First-principles data

Calculations on HCl adsorbed on hydroxylated β-Ga2O3(010) with 5.8 terminal OH and 5.8 bridging OH per nm² (adsorbed as the whole molecule, 0.73 per square nanometre) with r²SCAN+rVV10 (remark: at best metastable, as a reacted form is lower in r2SCAN+rVV10) yield a Q_Bader(adsorbate), net of -0.08 e and an adsorption-induced change in vacuum level, ΔE_vac of 0.60 eV.
Calculations on SiH3(ads) on Cl-precovered Rh(111) with an Cl areal density of 7.0 × 10^14 cm⁻² (slab cell with a surface area of 1.01 nm²) with rev-vdW-DF2 (remark: an adsorbed state may be short-lived) yield an adsorbate net charge from Bader charge analysis of 0.83 e, an adsorbate-induced work function change of -0.11 eV and a highest harmonic wavenumber of the adsorbate of 2172 cm-1.
With r²SCAN+rVV10, we obtain for adsorption of WF6 on Ta-terminated θ-TaN(0001) (bare) (adsorbed as the whole molecule, 1.12 per square nanometre) (remark: the surface is metastable, as it has a lower form; at best metastable, as a reacted form is lower in r2SCAN+rVV10) a Q_Bader(adsorbate), net of -1.53 e and a work function shift upon adsorption of 0.62 eV.
With r²SCAN+rVV10, we obtain for atomic H adsorbed on hydroxylated hexagonal La2O3(0001), with 10.0 OH per nm² (coverage 0.83 per nm²) (remark: a self-trapped state could be lower; distant slab atoms move, so it may depend on the cell's size; one of several forms of this termination; the surface is metastable, as it has a lower form) a Q_Bader(adsorbate), net of 0.58 e, an adsorption-induced change in vacuum level, ΔE_vac of 1.54 eV and an absolute Hirshfeld spin moment of the adsorbate of 0.00 Bohr magnetons.
Calculations on MoO2(acac)2 adsorbed on Mo(110) precovered with 3.4 C2H5 per nm² (1.75 nm² cell, acac: acetylacetonate) with rev-vdW-DF2 yield an adsorbate net charge from Bader charge analysis of -2.71 e, an adsorbate-induced work function change of -0.22 eV and a highest harmonic wavenumber of the adsorbate of 3096 cm-1.
Calculations on adsorbed Si2Cl6 on the hydroxylated (-111) surface of monoclinic HfO2, with 2.3 terminal and 2.3 bridging OH groups per nm² (adsorbed as the whole molecule, 0.76 per square nanometre) with r²SCAN+rVV10 (remark: partly dissociated, with a bond stretched by over 18%; at best metastable, as a reacted form is lower in r2SCAN+rVV10) yield a Q_Bader(adsorbate), net of 0.15 e and an adsorption-induced change in vacuum level, ΔE_vac of 0.90 eV.
With r²SCAN+rVV10, we obtain for SiMe3Cl adsorbed on amorphous SiO2 with 4.1 OH per nm² (coverage 0.69 per nm², intact) (remark: one small patch, and a learned potential made the glass; the surface is metastable, as it has a lower form) a Q_Bader(adsorbate), net of 0.06 e and an adsorption-induced change in vacuum level, ΔE_vac of -0.02 eV.
With rev-vdW-DF2, we obtain for the SiBrCl2 adsorbate on the Si termination of TiSi(210) (axis convention b < c < a) an adsorbate net charge from Bader charge analysis of -0.76 e, an adsorbate-induced work function change, one adsorbate per 0.97 nm² of 0.50 eV and a highest harmonic wavenumber of the adsorbate of 487 cm-1.